r²SCAN gives A15 Nb$_3$Sb a flat-surface absorptance averaged over the solar spectrum of 40 %, a Q$_{LSP}$ (−ε′/ε″) at 633 nm of 0.00, a reflectance R at λ = 633 nm of 56 %, a T$_{vis}$ (daylight, 10 nm thick film) of 14 %, a ΔR between polarizations at 633 nm of 0 points and an avg. imaginary dielectric constant from band-to-band transitions (800–2500 nm) of 49.8.
r²SCAN gives LiTlIn (P4mm) a flat-surface absorptance averaged over the solar spectrum of 18 %, a Q$_{LSP}$ (−ε′/ε″) at 250 nm of 1.99, a reflectance R at λ = 250 nm of 70 %, a T$_{vis}$ (daylight, 10 nm thick film) of 21 % and a ΔR between polarizations at 250 nm of 9 points.